{"compound": "decomposition of adsorbed Ru(acac)3 to adsorbed Ru(acac)2 and adsorbed acetylacetonate on the ruthenium (10-15) surface precovered with 5.9 oxygen atoms per square nanometer", "system": "1.69 nm² cell, acac: acetylacetonate", "method": "optB88-vdW//rev-vdW-DF2", "remark": "the same calculation in rev-vdW-DF2 missed its lab check on clean surfaces' barriers; the layer rearranges into a higher form than its reference, and a lower one may exist; the search may have missed a lower arrangement of the layer; the clean surface was searched harder than the layer", "change in transition-state energy from the clean surface, with both energies relative to the gas [eV]": 2.10}